intermetallic MgAg2Ga6 (space group P6/mmm, #191)
functional: r2SCAN meta-GGA
electron occupation of the 4d subshell per silver atom: 9.8
Ag 4d-band center vs. E_F (occupied states): -5.06 eV
electron occupation of the 4s subshell per gallium atom: 1.3
Ga 4s-band center vs. E_F (occupied states): -5.88 eV
electron occupation of the 4p subshell per gallium atom: 2.2
Ga 4p-band center vs. E_F (occupied states): -3.99 eV

intermetallic Ba5Au3 (space group I4/mcm, #140)
functional: r2SCAN meta-GGA
electron occupation of the 5p subshell per barium atom: 6.0
Ba 5p-band center vs. E_F (occupied states): -14.58 eV
electron occupation of the 5d subshell per gold atom: 9.8
Au 5d-band center vs. E_F (occupied states): -4.58 eV

yttrium indium selenide YInSe3 (space group R3m, #160)
functional: r2SCAN+rVV10
electron occupation of the 4d subshell per yttrium atom: 1.8
electron occupation of the 5s subshell per indium atom: 1.0
In 5s-band center vs. VBM (occupied states): -6.21 eV
electron occupation of the 5p subshell per indium atom: 1.5
electron occupation of the 4p subshell per selenium atom: 4.6
Se 4p-band center vs. VBM (occupied states): -1.94 eV

potassium lead cerium selenide K3Pb2CeSe6 (space group C2/m, #12)
functional: r2SCAN+rVV10
electron occupation of the 3p subshell per potassium atom: 6.0
K 3p-band center vs. E_F (occupied states): -13.35 eV
electron occupation of the 6s subshell per lead atom: 1.9
Pb 6s-band center vs. E_F (occupied states): -6.86 eV
electron occupation of the 6p subshell per lead atom: 1.6
electron occupation of the 5d subshell per cerium atom: 2.1